Computed values

* amorphous ternary oxide containing indium and gallium in a mole ratio of 1 to 1, O atom (bonded to 2 In and 1 Ga; to 3 Ga without the defect; 2.49 Å from the defect) at an O vacancy with one H 2.1 Å away (charge -1; as H on metal; the missing O was bonded to 3 Ga; the metals nearest to the vacant site are Ga at 1.7 Å, In at 1.7 Å, Ga at 2.7 Å, Ga at 3.3 Å and Ga at 3.4 Å): r²SCAN (remark: such values missed their lab check; a learned potential made the glass; metals trap two of the electrons, and in HSE06 such forms are almost never as stable as charge +1; includes a lasting rearrangement of the glass) NQCC C_Q for ¹⁷O -4.22 MHz, asymmetry ηQ of the quadrupole coupling tensor 0.83
* amorphous In-Ga oxide (In:Ga = 1:5), O atom (bonded to 1 In and 2 Ga; 3.10 Å from the defect) at an O vacancy (charge +2; the missing O was bonded to 1 In and 2 Ga; nearest metals Ga at 1.7 Å, Ga at 2.3 Å, In at 2.5 Å, Ga at 3.0 Å and Ga at 3.2 Å): r²SCAN (remark: such values missed their lab check; a learned potential made the glass; the sign means little, as η is near 1) NQCC C_Q for ¹⁷O 4.20 MHz, asymmetry ηQ of the quadrupole coupling tensor 0.91
* amorphous In-Ga-Zn oxide (In:Ga:Zn = 1:4:1), O atom (of a hydroxyl; neighbours Ga at 1.85 Å (which has 4 O), Ga at 2.10 Å (5 O), In at 2.37 Å (5 O); H at 1.014 Å; 1.01 Å from the defect) at interstitial H (charge -1; as a hydroxyl; nearest metals Ga at 2.2 Å, Ga at 2.7 Å, Ga at 2.7 Å, Ga at 2.8 Å and In at 3.0 Å): LAK on r2SCAN geometries (remark: such values missed their lab check; a learned potential made the glass; metals trap two of the electrons, and in HSE06 such forms are almost never as stable as charge +1; includes a lasting rearrangement of the glass) NQCC C_Q for ¹⁷O 4.71 MHz, asymmetry ηQ of the quadrupole coupling tensor 0.69
* amorphous In-Ga-Zn oxide (In:Ga:Zn = 1:2:1), O atom (bonded to 1 In, 1 Ga and 1 Zn; 2.53 Å from the defect) at interstitial H (charge -1; as a hydroxyl; nearest metals Ga at 2.3 Å, Ga at 2.3 Å, Zn at 2.8 Å, Zn at 3.0 Å and In at 3.0 Å): r²SCAN (remark: such values missed their lab check; a learned potential made the glass; metals trap two of the electrons, and in HSE06 such forms are almost never as stable as charge +1; includes a lasting rearrangement of the glass) NQCC C_Q for ¹⁷O 5.20 MHz, asymmetry ηQ of the quadrupole coupling tensor 0.15
* amorphous In-Ga-Zn oxide (In:Ga:Zn = 1:1:2), O atom (bonded to 4 Zn; 3.70 Å from the defect) at interstitial H (charge +1; as a hydroxyl; nearest metals Zn at 2.4 Å, Zn at 2.6 Å, Ga at 2.6 Å, In at 2.8 Å and Ga at 2.8 Å): LAK on r2SCAN geometries (remark: such values missed their lab check; a learned potential made the glass) NQCC C_Q for ¹⁷O 1.86 MHz
* amorphous Ga-Zn oxide (Ga:Zn = 1:1), O atom (bonded to 2 Ga and 1 Zn; 2.97 Å from the defect) at interstitial H (charge -1; as a hydroxyl; nearest metals Zn at 2.5 Å, Ga at 2.5 Å, Zn at 2.5 Å, Ga at 2.6 Å and Ga at 3.0 Å): r²SCAN (remark: such values missed their lab check; a learned potential made the glass; metals trap two of the electrons; includes a lasting rearrangement of the glass) NQCC C_Q for ¹⁷O 5.13 MHz, asymmetry ηQ of the quadrupole coupling tensor 0.30
* amorphous In-Zn oxide (In:Zn = 1:5), O atom (bonded to 4 Zn; 3.57 Å from the defect) at an O vacancy holding one H (charge -1; as H on metal; the missing O was bonded to 4 Zn; nearest metals Zn at 1.7 Å, Zn at 1.8 Å, Zn at 1.9 Å, Zn at 2.1 Å and Zn at 3.2 Å): r²SCAN (remark: such values missed their lab check; a learned potential made the glass; it may ionize in a larger cell; metals trap two of the electrons, and in HSE06 such forms are almost never as stable as charge +1) NQCC C_Q for ¹⁷O -1.61 MHz, asymmetry ηQ of the quadrupole coupling tensor 0.74
* a-In–Ga–Zn–O with cation ratio In:Ga:Zn = 2:1:3, O atom (neighbours Zn at 2.00 Å (which has 4 O), Zn at 2.02 Å (4 O), Zn at 2.07 Å (4 O), In at 2.12 Å (4 O); 2.32 Å from the defect) at an O vacancy (charge +2; the missing O was bonded to 2 In and 1 Zn; nearest metals Zn at 2.1 Å, In at 2.4 Å, In at 2.8 Å, Zn at 3.1 Å and Zn at 3.1 Å): HSE06 on r2SCAN geometries (remark: such values missed their lab check; a learned potential made the glass; includes a lasting rearrangement of the glass) NQCC C_Q for ¹⁷O 1.15 MHz, asymmetry ηQ of the quadrupole coupling tensor 0.68